Simulation summary

- single B_Si defect 0.4 Å beneath the Si-terminated TaSi2(10-12) surface, B moves off-site on relaxation: BEEF-vdW on rescaled rev-vdW-DF2 geometries (remark: the same calculation in rev-vdW-DF2 missed its lab check on pure metals) substitutional incorporation energy (B source: gaseous BH3 minus 3/2 H2, Si sink: crystalline Si) 0.11 eV, segregation energy relative to the equivalent site 4.2 Å below the surface (negative if this site is favored) -0.50 eV
- Al in place of one Si atom 5.4 Å below the Si-terminated C49-TiSi2(021) surface, axes a < c < b: r2SCAN+rVV10 on rescaled rev-vdW-DF2 geometries (remark: the same calculation in rev-vdW-DF2 missed its lab check on pure metals; the real surface would probably be partly covered by its own adatoms) reaction energy ΔE for host + Al(s) → Al-substituted host + Si(s) 0.30 eV
- single Ga-for-Mo substitution 4.6 Å deep in the Si-terminated (10-11) slab of hexagonal MoSi2: r2SCAN+rVV10 on rescaled rev-vdW-DF2 geometries (remark: the same calculation in rev-vdW-DF2 missed its lab check on pure metals) substitutional incorporation energy (Ga source: gaseous GaH3 minus 3/2 H2, Mo sink: crystalline Mo) 2.63 eV
- substitutional Ti at a site 2.1 Å below the Mo(110) surface: r2SCAN+rVV10 on rescaled rev-vdW-DF2 geometries (remark: the same calculation in rev-vdW-DF2 missed its lab check on pure metals) reaction energy ΔE for host + Ti(s) → Ti-substituted host + Mo(s) -0.93 eV, segregation energy relative to the equivalent site 4.4 Å below the surface (negative if this site is favored) 0.00 eV
- N in place of one Ni atom 1.6 Å below the Ni/Si-terminated NiSi(010) surface, axes b < a < c, N relaxes off the site: BEEF-vdW on rescaled rev-vdW-DF2 geometries (remark: the same calculation in rev-vdW-DF2 missed its lab check on pure metals) formation energy of substitutional N on the Ni site relative to NH3(g) − 3/2 H2(g) and ferromagnetic Ni(s) 1.19 eV, segregation energy relative to the equivalent site 5.0 Å below the surface (negative if this site is favored) -1.81 eV
- W_Co in CoAl(110) (Al/Co-terminated, site depth 0.2 Å): rev-vdW-DF2 (remark: this method missed its lab check on pure metals) E_sub (W from W(s), Co to FM Co(s)) 2.15 eV, segregation energy relative to the equivalent site 4.1 Å below the surface (negative if this site is favored) -0.90 eV
- single F_Al defect 2.8 Å beneath the Al-terminated RuAl(100) surface: BEEF-vdW on rescaled rev-vdW-DF2 geometries (remark: the same calculation in rev-vdW-DF2 missed its lab check on pure metals) E_f(F_Al) vs. HF(g) − 0.5 H2(g) and solid Al 5.58 eV, segregation energy relative to the equivalent site 5.8 Å below the surface (negative if this site is favored) -0.22 eV
- Si in place of one Rh atom 2.2 Å below the stepped Rh(211) surface: RPBE on rescaled rev-vdW-DF2 geometries (remark: the same calculation in rev-vdW-DF2 missed its lab check on pure metals) reaction energy ΔE for host + Si(s) → Si-substituted host + Rh(s) -1.59 eV, segregation energy relative to the equivalent site 4.5 Å below the surface (negative if this site is favored) -0.46 eV